First-principles data

supported Pt_2 cluster on bare β-phase Si3N4(0001), lowest total energy among the structures sampled, no cluster-surface reaction by rev-vdW-DF2 (remark: the same calculation in r2SCAN+rVV10 missed its lab check; a cluster changed between flat and heaped in this method; the surface is metastable, as it has a lower form) → energy gain per atom on clustering of isolated adatoms (positive if clustering is favourable) 0.18 eV, adatom detachment energy (one atom, final state an isolated adatom) 0.37 eV, E_f/atom, referenced to the bulk metal 0.19 eV
gold cluster (n = 2) on a bare theta-phase TaN(0001) substrate with an tantalum-terminated surface, lowest total energy among the structures sampled, no cluster-surface reaction by RPBE (remark: the same calculation in r2SCAN+rVV10 missed its lab check) → energy gain per atom on clustering of isolated adatoms (positive if clustering is favourable) -0.07 eV, adatom detachment energy (one atom, final state an isolated adatom) -0.14 eV, E_f/atom, referenced to the bulk metal -1.09 eV, per-atom atomization energy of the supported cluster, to free atoms and the bare surface 3.55 eV
a 2-atom Rh cluster on graphene, lowest form found, unreacted with the surface by rev-vdW-DF2 (remark: the same calculation in r2SCAN+rVV10 missed its lab check) → energy gain per atom on clustering of isolated adatoms (positive if clustering is favourable) 0.63 eV, adatom detachment energy (one atom, final state an isolated adatom) 1.27 eV, E_f/atom, referenced to the bulk metal 3.59 eV, per-atom atomization energy of the supported cluster, to free atoms and the bare surface 2.52 eV
2-atom Ag cluster on Ru(0001), with a full layer of H in fcc hollows, lowest total energy among the structures sampled, no cluster-surface reaction by r2SCAN+rVV10 (remark: this method missed its lab check) → energy gain per atom on clustering of isolated adatoms (positive if clustering is favourable) 0.11 eV, adatom detachment energy (one atom, final state an isolated adatom) 0.21 eV, E_f/atom, referenced to the bulk metal 1.07 eV, per-atom atomization energy of the supported cluster, to free atoms and the bare surface 2.10 eV
Sn_4 on single-layer WSe2, lowest total energy among the structures sampled, no cluster-surface reaction by rev-vdW-DF2 (remark: the same calculation in r2SCAN+rVV10 missed its lab check; a cluster changed between flat and heaped in this method; the flat form isn't level) → energy gain per atom on clustering of isolated adatoms (positive if clustering is favourable) 1.53 eV, adatom detachment energy (one atom, final state an isolated adatom) 2.47 eV, dissociation energy into adsorbed 2-atom and 2-atom clusters 2.51 eV
a 5-atom Ti cluster on bare α-Al2O3(0001), lowest form found, unreacted with the surface by DFT-PBEsol (remark: the same calculation in r2SCAN+rVV10 missed its lab check; a much lower form may have been missed) → energy gain per atom on clustering of isolated adatoms (positive if clustering is favourable) 0.98 eV, adatom detachment energy (one atom, final state an isolated adatom) 0.93 eV, E_f/atom, referenced to the bulk metal 1.23 eV, per-atom atomization energy of the supported cluster, to free atoms and the bare surface 4.59 eV, dissociation energy into adsorbed 3-atom and 2-atom clusters 1.06 eV
Ti(0001)-supported Bi5 cluster, lowest total energy among the structures sampled, no cluster-surface reaction by RPBE (remark: the same calculation in r2SCAN+rVV10 missed its lab check; the slab's magnetism may be an artefact) → energy gain per atom on clustering of isolated adatoms (positive if clustering is favourable) -0.02 eV, adatom detachment energy (one atom, final state an isolated adatom) -0.11 eV, per-atom atomization energy of the supported cluster, to free atoms and the bare surface 3.58 eV, dissociation energy into adsorbed 3-atom and 2-atom clusters -0.25 eV
Mo_4 on single-layer MoSe2, lowest total energy among the structures sampled, no cluster-surface reaction by HSE06+D3(BJ)//r2SCAN+rVV10 (remark: the same calculation in r2SCAN+rVV10 missed its lab check; rests on an intact structure that is metastable against reacting with the surface; the program warned about an electronic state) → energy gain per atom on clustering of isolated adatoms (positive if clustering is favourable) 1.44 eV, per-atom atomization energy of the supported cluster, to free atoms and the bare surface 2.70 eV, dissociation energy into adsorbed 2-atom and 2-atom clusters 2.34 eV